Simulation summary

- AlSb [R-3m], at 2 GPa: PBEsol density of states within about 0.2 eV of the Fermi level 0.515 states/eV per atom, mean Fermi velocity 13.78 10⁵ m/s